Computed values

one H2 molecule on free-standing graphene with a 16-atom hole (four rings, fused as in pyrene) whose 10 rim atoms are replaced by O | RPBE-D3(0) on r2SCAN+rVV10 geometries (remark: r2SCAN+rVV10 missed its lab check on the few such cases measured; partly strain, at r2SCAN+rVV10's lattice constant) | diffusion barrier through the sheet, starting from the physisorption site: 0.012 eV
wurtzite GaN (P63mc), P(i) defect, neutral, 1 unpaired electron, 1e20 defects/cm³ | PBEsol (partly with r2SCAN force constants) + T-matrix and Boltzmann transport (remark: the same calculation in r2SCAN missed its lab check; leaves out scattering by the defect's spin or reorientation; from a small supercell, whose images affect the defect strongly) | mode-averaged phonon-defect scattering rate at 1 THz with only the interatomic force constants (IFCs) perturbed: 0.22 ns⁻¹ | mode-averaged phonon-defect scattering rate at 1.5 THz with only the interatomic force constants (IFCs) perturbed: 1.3 ns⁻¹ | mode-averaged phonon-defect scattering rate at 2 THz with only the interatomic force constants (IFCs) perturbed: 5.4 ns⁻¹ | mode-averaged phonon-defect scattering rate at 3 THz with only the interatomic force constants (IFCs) perturbed: 64 ns⁻¹ | mode-averaged phonon-defect scattering rate at 4 THz with only the interatomic force constants (IFCs) perturbed: 120 ns⁻¹ | mode-averaged phonon-defect scattering rate at 6 THz with only the interatomic force constants (IFCs) perturbed: 79 ns⁻¹
one lead atom on an unsupported, defect-free monolayer of 1T-PtS2, where it lands | r2SCAN+rVV10 (remark: the spin state depends on the k-mesh) | Pb magnetic moment (Hirshfeld): 0.00 μB | total magnetization: 0.0 μB
hydrogen interstitial defect in amorphous In-Hf-Zn oxide of metal composition In:Hf:Zn = 3:1:2, 18 sampled sites that can trap electrons, Fermi level at the conduction band minimum | hybrid DFT (HSE06) (remark: a learned potential made the glass; not checked against measurements) | site fraction with stable q = +1: 100 %
reconstructed bare monoclinic HfO2(001) with O then replaced by 2 Br at 0.9 per nm², recoil ejection of Br from the surface, kick along the outward normal to the Br atom, which has 3 Br-Hf bonds to the surface and lies 0.69 Å below the highest atom, 1.06 nm² cell at 0 K, one trajectory after a recoil of 6.328 eV | r2SCAN molecular dynamics | F_restoring on Br at t = 14.59 fs: 1.82 eV/Å | F_restoring on Br at t = 27.07 fs: 2.21 eV/Å | F_restoring on Br at t = 43.81 fs: 2.06 eV/Å | F_restoring on Br at t = 61.81 fs: 1.69 eV/Å | F_restoring on Br at t = 82.81 fs: 1.30 eV/Å | F_restoring on Br at t = 106.81 fs: 0.96 eV/Å
rhombohedral LaAlO3 (R-3c), Si(Al)–V(O) pair, charge +1, atom: O with 1 Si at 1.83 Å, 1 Al at 1.99 Å and 4 La at 2.58 to 2.80 Å, 1.8 Å from the defect | HSE06 ΔSCF on r2SCAN geometries (remark: such values missed their lab check) | change in oxygen 1s binding energy from its perfect-crystal value: 0.36 eV
TaAl3 (I4/mmm), D022 structure, in compression along [110], other stresses relaxed | DFT (r2SCAN) | smallest eigenvalue ρv² of the acoustic tensor under 12% compressive strain: 36.9 GPa
polar orthorhombic (Pca21) HfO2 with Lu on 6.25% of the cation sites and compensating vacancies on 1.56% of the O sites, (111) film at +2% biaxial strain, one quasi-random Hf30Lu2O63 cell, uniform polarization reversal with the polar and spacer layers swapping roles | DFT (LDA) (remark: not checked against measurements) | reaction energy of polarization switching, E_final − E_initial, without dopant rearrangement: 8.9 meV per formula unit | half the switched polarization along c: 46.8 μC cm⁻²
(101) surface of α-cristobalite SiO2 with 4.9 Q³ silanols/nm², band of the Si-O stretch of O bonded to Ge and Si (mixed with the Ge-O stretch of O bonded to Ge and Si; one mode per cell) at the reacting site after the step Ge-O-H* + HfCl4 → Ge-O-HfCl3* + HCl (earlier: GeCl4 binds at O-H and loses Cl as HCl, then H2O replaces the grafted group's Cl with OH, releasing HCl (three times)), 1.6 nm² cell | DFT-PBEsol (remark: not checked against measurements; the product may have lower forms; rough, from few k-points) | IIR per cell (in-plane, x + y): 82 km/mol
a single Sb adatom on monolayer 1T-PtSe2, unreacted with the surface | rev-vdW-DF2 (remark: the same calculation in r2SCAN+rVV10 missed its lab check; the intact adatom is only metastable) | adsorption energy relative to the isolated gas-phase atom (positive = exothermic): 0.83 eV
Ru(10-10) with a terrace O density of 1.1 per nm², etch step *Ru + *O → RuO(g) (the Ru is an adatom, and takes O from the terrace), 0.92 nm² cell | RPBE//r2SCAN+rVV10 (remark: not checked against measurements; a structure isn't fully relaxed; its electronic state is in doubt; r2SCAN+rVV10's magnetism here may be an artefact) | ΔE‡: 0.82 eV | ETS − E_products(ads): 0.86 eV
molybdenite (MoS2) (P63/mmc), C(S)–Re(Mo) pair, 2H polytype, at the measured lattice, charge -1, atom: Re with 1 C at 1.97 Å and 5 S at 2.40 to 2.41 Å, part of the defect | PBEsol ΔSCF on r2SCAN geometries (remark: such values missed their lab check, which had only other elements; the frozen core may make Re's shifts too large) | Re 4f core-level shift with respect to Re_Mo in the +1 charge state: -1.05 eV
reaction Rh(Me-amd)(CO)2* → Rh(CH3NC(CH3)NCH2)(CO)2* + H* on Rh(111) precovered with 1.9 Me-amd per nm², 1.57 nm² cell, Me-amd: N,N'-dimethylacetamidinate | rev-vdW-DF2 | C-H bond length in the transition state (breaking bond): 1.59 Å | TS imaginary mode frequency with a frozen slab (absolute value): 893 cm-1 | Bader charge on the adsorbate in the transition state (net): -0.73 e | ZPVE correction to the forward barrier height: -0.16 eV
rutile SnO2, Co(Sn) defect, in its lowest form at each charge | DD-r2SCAN (remark: not checked against measurements) | ε(1-/0) − Ev: 1.33 eV | pressure coefficient of ε(0/-1) − EV: 40 meV/GPa | shift per unit pressure of the (0/-1) trap depth measured from the conduction band edge, EC − ET: 14 meV/GPa
exit-channel complex of the protolysis TaF5(g) + HBr(g) → TaBrF4(g) + HF(g), singlet | ωB97X-D3(BJ) | Ta–F distance (bond broken in the reaction): 2.34 Å | Mayer bond order of the Ta–F bond broken in the reaction: 0.26 | H–Br distance (bond broken in the reaction): 2.43 Å | Mayer bond order of the H–Br bond broken in the reaction: 0.06 | r(Ta–Br) for the bond made in the reaction: 2.52 Å | Mayer bond order of the Ta–Br bond formed in the reaction: 0.93
second transition state of Si-Si bond rupture in Si(OH)3-SiH2F, modelling silicon, by HF2⁻(aq), 3 further explicit waters, etchant at 1 mol/L, associative path; at this point: Si-Si breaks | B3LYP-D4/C-PCM | distance between the central Si and the leaving Si: 3.145 Å | imaginary-mode frequency νi (magnitude): 125 cm-1
TiN (Fm-3m), dissolved Re, rich limits set by the pure elements or spontaneous vacancies, ignoring other compounds | optB86b-vdW on r2SCAN geometries (remark: not checked against measurements) | Ti-rich equilibrium activation enthalpy of interstitial diffusion, with its most stable site as the zero of energy: 8.45 eV | N-rich equilibrium activation enthalpy of interstitial diffusion, with its most stable site as the zero of energy: 10.96 eV
InAlP2 (P-4m2) with Si on 3.12% of the P sites (6.8×10²⁰ cm⁻³), ordered alloy, periodic array of neutral dopants, at the undoped r2SCAN lattice, no spin-orbit coupling | LAK on r2SCAN geometries (remark: not checked against measurements; the valence band edge is ill-defined) | energy shift on doping of the lowest component of the split valence band maximum in the minority-spin channel: -0.205 eV | minority-spin spectral weight of the lowest level of the split valence band edge: 28 % | energy of the second-lowest minority-spin VBM-derived level relative to the undoped VBM: 0.096 eV | spectral weight of the next-to-lowest minority-spin level formed by the splitting of the top of the valence band: 46 % | shift of the third-lowest sublevel of the split valence band maximum upon doping, minority-spin channel: 0.595 eV | minority-spin VB-edge spectral weight in the third-lowest split level: 21 %
amorphous ternary oxide containing indium and gallium in a mole ratio of 1 to 1, O atom (bonded to 1 In and 2 Ga; 3.92 Å from the defect) at an O vacancy holding one H (charge -1; as H on metal; the missing O was bonded to 1 In and 3 Ga; nearest metals In at 1.5 Å, Ga at 1.7 Å, Ga at 2.1 Å, Ga at 2.7 Å and Ga at 3.0 Å) | DFT (r2SCAN) (remark: such values missed their lab check; a learned potential made the glass; metals trap two of the electrons, and in HSE06 such forms are almost never as stable as charge +1; includes a lasting rearrangement of the glass; the sign means little, as η is near 1) | ¹⁷O quadrupole coupling constant (C_Q): 4.30 MHz | quadrupolar asymmetry: 0.96
amorphous Ga-Zn oxide (Ga:Zn = 5:1), O atom (bonded to 2 Ga and 1 Zn; 3.72 Å from the defect) at an O vacancy holding two H (charge +2; as one H on metal and a hydroxyl; the missing O was bonded to 3 Ga; nearest metals Ga at 1.8 Å, Ga at 2.0 Å, Ga at 2.2 Å, Ga at 3.1 Å and Zn at 3.6 Å) | DFT (r2SCAN) (remark: not checked against measurements; a learned potential made the glass; without the cell's charged background, about 0.2 eV higher per unit of positive charge; with the core hole its sign may differ) | initial-state O 1s core-level binding energy shift relative to the O average in the defect-free film: -0.23 eV | initial-state oxygen 1s core-electron binding energy minus that of the same atom without the defect: 0.16 eV
Ga-doped Ag Σ5 (210)[001] symmetric tilt grain boundary (fcc), substituting for Ag 0.4 Å from the boundary plane, one solute atom per 0.75 nm² | DFT (r2SCAN) (remark: this method missed its lab check) | dopant or impurity segregation energy, bulk Ag substitutional site as zero (negative if trapped): -0.28 eV
clean rutile TiO2(110), reaction H2 → H* + H* (dissociative adsorption), 1.15 nm² cell | HSE06-D3(BJ)//r2SCAN+rVV10 (remark: r2SCAN+rVV10 missed its lab check on barriers; a product with both H on O may be much lower; sensitive to the slab's thickness) | reverse barrier: 0.48 eV
short-circuited W(110)/HfO2(001)/W(110) capacitor with a polar Pca2_1 film, 8 cation planes thick, bcc W strained to fit the film, abrupt single-domain model, polarization counted from cubic fluorite, with 1 O added for each outermost cation at its top interface | PBEsol with a finer k-mesh on r2SCAN+rVV10 geometries (remark: not checked against measurements) | up-polarity energy with respect to down polarity: 0.04 J m-2
W (Im-3m), step kink (step edge ∥ [1-11]) on the (110) surface, unreconstructed, from the vicinal (11 7 -2) surface with kinks 7.3 Å apart and terraces 8.7 Å wide, mean over the W atoms with 12 neighbours within 3.28 Å | DFT-PBEsol | displacement Δz from the ideal bulk site along the outward normal of the vicinal surface: 0.04 Å | average bond length change relative to bulk: -0.3 % | centroid of the occupied d-projected DOS with respect to EF: -2.66 eV